cadmium manganese sulfide (CdMn2S4) (No. 227) | SevenNet-l3i5 (machine-learned potential) (remark: not the ground state) | stiffness matrix element C11: 59.42 GPa | stiffness matrix element C12: 62.01 GPa | stiffness matrix element C44: 22.48 GPa | max. Γ phonon freq. (computed cell): 347.8 cm-1
intermetallic LiIn (No. 221), (110) face, 14.2 Å slab | optB86b-vdW | electronic density of states near the Fermi level (within about 0.2 eV): 0.307 states/eV per atom
scandium indium nitride (Sc3In2N5) (No. 166) | PET-MAD-S 1.6+D3(BJ) (machine-learned potential) | stiffness matrix element C44: 121.2 GPa
PdAsBr (No. 19) | PET-MAD-S 1.6 (machine-learned potential) | incompressibility: 50 GPa
gallium aluminum nitride (Ga5AlN6) (No. 146), iron substitutional on gallium (FeGa) (site 1 of 3), x_Fe = 10% | DFT (LDA) | net magnetic moment of the simulation cell (spin only): 5 μ_B | highest spin magnetic moment among all atomic sites: 3.608 μ_B
Co2PBr (P-6m2), Fe substituting for Co, 25% Fe | DFT-r2SCAN | electronic density of states near the Fermi level (within about 0.4 eV): 0.657 states/eV per atom | spin polarization near E_F: -13.09 % | net magnetic moment of the simulation cell (spin only): 6.537 μ_B | highest spin magnetic moment among all atomic sites: 2.988 μ_B
A15 niobium-germanium, neutral antisite niobium on the germanium sublattice (NbGe), supercell size: 32 atoms | DFT-PBEsol (remark: doubtful: the average over energy may be far from the value at the Fermi level itself, and can even change the other way) | electronic density of states near the Fermi level (within about 0.4 eV): 0.908 states/eV per atom
Hf3ZrN4 (R-3m), (11-20) surface, 6.4 Å film | DFT (LDA) | vacuum work function: 3.23 eV
BiSbSe2Te (No. 160), 2D sheet, 2 ML | DFT (LDA) | VBM depth below vacuum: 5.40 eV
alpha-cristobalite silicon dioxide (No. 92), (001) face, 5.3 Å slab | PW91 | VBM depth below vacuum: 7.84 eV [measured: SiO2 (amorphous): ionisation energy = 9.4 eV]
wurtzite zinc(II) selenide (No. 186), (11-20) face, 8.1 Å slab | Stillinger-Weber (force field) | E_surf: 0.95 J/m^2 [measured: ZnSe (F-43m): surface energy = 0.6 J/m² ((110) face, fracture energy, fracture experiments)]
MnSb2F12 (P-1), sheet, 1 layer | DFT-HSE06 | highest spin magnetic moment among all atomic sites: 4.280 μ_B